{"formula": "TiMoSi4", "sg": "F222", "case": "(110) surface, 6.1 Å film", "xc": "PET-OMAD-S (machine-learned potential)", "surface energy σ [J/m2]": 2.54}
{"formula": "(010)-oriented monoclinic Cd4BeSe2Te3 surface", "sg": "Cm", "case": "4.3 Å film", "xc": "MACE-MPA-0 (machine-learned potential)", "surface energy σ [J/m2]": 0.16}
{"formula": "(0001)-oriented hexagonal GaRu3 surface", "sg": "P6_3/mmc", "case": "4.4 Å film", "xc": "RPBE", "remark": "doubtful: it includes the strain energy of another functional's geometry", "surface energy σ [J/m2]": 1.40}
{"formula": "Ta3CN2", "sg": "Amm2", "case": "(010) surface, 18.3 Å film", "xc": "WC", "remark": "doubtful: it includes the strain energy of another functional's geometry", "surface energy σ [J/m2]": 3.58}
{"formula": "rutile MoO2", "sg": "P42/mnm", "case": "(001) surface, 8.0 Å film", "xc": "CHGNet 0.3.0 (machine-learned potential)", "surface energy σ [J/m2]": 1.10}
{"formula": "Hg2SeTe", "sg": "R3m", "case": "(11-20) surface, 9.1 Å film", "xc": "r2SCAN", "surface energy σ [J/m2]": 0.12}
{"formula": "(110)-oriented CsCl-type RhMg surface", "case": "4.4 Å film", "xc": "LDA", "remark": "doubtful: it includes the strain energy of another functional's geometry", "surface energy σ [J/m2]": 1.71}
{"formula": "PdAu", "sg": "P4/nmm", "case": "(100) surface, 7.2 Å film", "xc": "revPBE", "remark": "doubtful: it includes the strain energy of another functional's geometry", "surface energy σ [J/m2]": 1.07}
{"formula": "(001)-oriented orthorhombic lithium magnesium nitride surface", "sg": "Pnma", "case": "10.0 Å film", "xc": "PBEsol", "surface energy σ [J/m2]": 1.87}
{"formula": "(001)-oriented alpha-zirconium monosilicide surface", "case": "5.3 Å film", "xc": "WC", "remark": "doubtful: it includes the strain energy of another functional's geometry", "surface energy σ [J/m2]": 2.49}
{"formula": "(11-20)-oriented rhombohedral ZrHfCO surface", "sg": "R3m", "case": "9.7 Å film", "xc": "r2SCAN", "remark": "doubtful: it includes the strain energy of another functional's geometry", "surface energy σ [J/m2]": 2.74}
{"formula": "(110)-oriented D03 W3Ta surface", "case": "4.5 Å film", "xc": "PBE", "surface energy σ [J/m2]": 3.10}
{"formula": "(11-20)-oriented trigonal Bi2GaIn surface", "sg": "P3m1", "case": "9.2 Å film", "xc": "PBEsol", "surface energy σ [J/m2]": 0.28}
{"formula": "(100)-oriented orthorhombic Ge2SiC surface", "sg": "Pmn2_1", "case": "6.2 Å film", "xc": "LDA", "remark": "doubtful: it includes the strain energy of another functional's geometry", "surface energy σ [J/m2]": 1.49}
{"formula": "(001)-oriented rock-salt yttrium nitride surface", "case": "17.2 Å film", "xc": "r2SCAN", "surface energy σ [J/m2]": 1.14}
{"formula": "(010)-oriented orthorhombic TiAg2BaSe4 surface", "sg": "I222", "case": "11.2 Å film", "xc": "MACE-MPA-0 (machine-learned potential)", "surface energy σ [J/m2]": 0.15}